Crystal & System & Theory & Remark & Result \\
\hline
the aqueous equilibrium [RuO(OH)4] + C2H5NO2 ⇌ [RuO3(C2H5NO2)(H2O)] + H2O & ligand, in any protonation state: glycinate & PBE0-D3(BJ)/SMD//B3LYP-D4 with 12 explicit outer waters & not checked against measurements, and ωB97M-V/SMD's mean absolute error on binding constants is 2.5 log units; a structure keeps a stray imaginary mode & log10 equilibrium constant (25 °C) 5.5 \\
conversion of aqueous [Hf(HPO4)(H2O)6]²⁺ to [Hf(H2PO4)2(H2O)6]²⁺ by uptake of one H3PO4 & ligand, in any protonation state: phosphate & ωB97M-V/C-PCM//B3LYP-D4 with no outer waters & not checked against measurements, and ωB97M-V/SMD's mean absolute error on binding constants is 9.3 log units & log10 equilibrium constant (25 °C) 9.9 \\
the aqueous equilibrium [MoOF(OH)3(H2O)]⁻ + HF ⇌ [MoOF2(OH)2]⁻ + 2 H2O & - & PBE0-D3(BJ)/SMD//B3LYP-D4 with no outer waters & not checked against measurements, and ωB97M-V/SMD's mean absolute error on binding constants is 9.3 log units & log10 equilibrium constant (25 °C) 10.4 \\
ligand-exchange equilibrium [CrO2(OH)2] + C4H6O6 ⇌ [CrO2(C4H5O6)(OH)] + H2O in water & ligand, in any protonation state: L-tartrate & ωB97M-V/SMD//B3LYP-D4 with 12 explicit outer waters & not checked against measurements, and ωB97M-V/SMD's mean absolute error on binding constants is 2.5 log units; a species often fell apart among outer waters & log10 equilibrium constant (25 °C) 1.8; standard Gibbs energy of reaction (ΔrG°) at 25 °C -10.2 kJ mol⁻¹ \\
reaction of [TaO(OH)4(H2O)]⁻ with C6H6O3 in water to give [TaO(C6H5O3)(OH)3]⁻ and 2 H2O & ligand, in any protonation state: maltolate & ωB97M-V/C-PCM//B3LYP-D4 with no outer waters & not checked against measurements, and ωB97M-V/SMD's mean absolute error on binding constants is 9.3 log units & log10 equilibrium constant (25 °C) 8.2 \\
the aqueous equilibrium [Hf(OH)6]²⁻ + C6H6O3 ⇌ [Hf(C6H5O3)(OH)5]²⁻ + H2O & ligand, in any protonation state: maltolate & LC-ωPBE-D3(BJ)/SMD//B3LYP-D4 with no outer waters & not checked against measurements, and ωB97M-V/SMD's mean absolute error on binding constants is 9.3 log units & log10 equilibrium constant (25 °C) 3.8 \\
ligand-exchange equilibrium [CrO2(OH)2] + C2H5NO2 ⇌ [CrO3(C2H5NO2)] + H2O in water & ligand, in any protonation state: glycinate & r²SCAN-D4/SMD//B3LYP-D4 with 12 explicit outer waters & not checked against measurements, and ωB97M-V/SMD's mean absolute error on binding constants is 2.5 log units; a species often fell apart among outer waters & log10 equilibrium constant (25 °C) 3.6 \\
aqueous conversion of Pt(OH)4(H2O)2, NO3⁻ and H⁺ into Pt(NO3)(OH)3(H2O)2 plus H2O & ligand, in any protonation state: nitrate & r²SCAN-D4/SMD//B3LYP-D4 with 12 explicit outer waters & not checked against measurements, and ωB97M-V/SMD's mean absolute error on binding constants is 2.5 log units & log10 equilibrium constant (25 °C) 2.6 \\
reaction [Ge(OH)6]²⁻ + C2H6O2 ⇌ [Ge(C2H4O2)(OH)4]²⁻ + 2 H2O in aqueous solution & ligand, in any protonation state: ethylene glycol & PBE0-D3(BJ)/SMD//B3LYP-D4 with 12 explicit outer waters & not checked against measurements, and ωB97M-V/SMD's mean absolute error on binding constants is 2.5 log units & log10 equilibrium constant (25 °C) 4.5 \\
ligand-exchange equilibrium [B(H3SiO4)(OH)2] + H4SiO4 ⇌ [B(H3SiO4)2(OH)] + H2O in water & ligand, in any protonation state: silicate & LC-ωPBE-D3(BJ)/SMD//B3LYP-D4 with no outer waters & not checked against measurements, and ωB97M-V/SMD's mean absolute error on binding constants is 9.3 log units & log10 equilibrium constant (25 °C) -2.3 \\
aqueous conversion of [Zr(OH)4(H2O)2] and C5H9NO4 into [Zr(C5H8NO4)(OH)3(H2O)] with elimination of 2 H2O & ligand, in any protonation state: L-glutamate & PBE0-D3(BJ)/SMD//B3LYP-D4 with 12 explicit outer waters & not checked against measurements, and ωB97M-V/SMD's mean absolute error on binding constants is 2.5 log units & log10 equilibrium constant (25 °C) 6.0 \\
aqueous conversion of [Pt(OH)4(H2O)2] and C2H5NO2 into [Pt(C2H4NO2)(OH)3(H2O)] with elimination of 2 H2O & ligand, in any protonation state: glycinate & PBE0-D3(BJ)/SMD//B3LYP-D4 with 12 explicit outer waters & not checked against measurements, and ωB97M-V/SMD's mean absolute error on binding constants is 2.5 log units & log10 equilibrium constant (25 °C) 12.0 \\